First-principles data

When substitutional gold on the platinum site (AuPt) in Cu3Au-type Pt3Zn (1 of 24 replaced) is calculated with DFT (PBEsol), the unit-cell edge length a is 3.881 Å, the average of the 12 shortest interatomic distances from the doping site is 2.765 Å and the relative change in volume per atom is 0.449 %. We ran DFT (PBEsol) on As substituting for Si (next to 1 Pd and 5 Pt) in Pt3PdGe2Si2 (space group Pm) (12.5% As) and found that its unit-cell edge length a is 5.669 Å, its lattice constant b is 3.637 Å, its unit cell dimension c is 6.075 Å, its average of the 6 shortest interatomic distances from the doping site is 2.600 Å and its relative change in volume per atom is 0.959 %. When Al6As5P (space group P31m) is calculated with DFT (PBE), the unit-cell edge length a is 6.954 Å, the unit cell dimension c is 6.597 Å, the crystallographic density Dx is 3.410 g/cm³, the average nearest-neighbour interatomic distance is 2.441 Å and the minimum interatomic distance is 2.397 Å. When W2MoGe2Si4 (space group Cm) is calculated with DFT (PBE), the unit-cell edge length a is 8.646 Å, the lattice constant b is 3.266 Å and the unit cell dimension c is 9.801 Å. We ran DFT (PBEsol) on ScZnAlO4 (space group R3m) and found that its unit-cell edge length a is 3.214 Å and its unit cell dimension c is 25.23 Å. When Ca substituting for La in Ba2LaRuO6 (space group R-3) (1 in 4) is calculated with DFT (PBE), the unit-cell edge length a is 6.084 Å, the unit cell dimension c is 14.78 Å, the average of the 6 shortest interatomic distances from the doping site is 2.320 Å and the relative change in volume per atom is -1.585 %. We ran r²SCAN+D3(BJ) on SnPtSe4 (space group P2/m) and found that its unit-cell edge length a is 5.760 Å, its lattice constant b is 3.781 Å and its unit cell dimension c is 6.517 Å. We ran DFT (PBE) on substitutional cobalt on the platinum site (CoPt) in HfPtSi (space group F-43m) (25% Co doping) and found that its unit-cell edge length a is 6.033 Å, its average of the 8 shortest interatomic distances from the doping site is 2.520 Å and its relative change in volume per atom is -3.493 %.